[HSE06 hybrid DFT] oxygen vacancy (V_O) in the vicinity of the β-Ga2O3(010)/amorphous SiO2 interface, 2.4 Å into β-Ga2O3 from interface 1, site bonded to 4 Ga (remark: one site in one model; this method missed its lab check): (+2/0) charge transition level above the VBM of β-Ga2O3 = 3.31 eV, transition level below conduction band of β-Ga2O3 (+2/0) = 0.88 eV, Et − Ev (+2/0), a-SiO2 = 3.81 eV, trap level (+2/0) below EC of a-SiO2 = 3.66 eV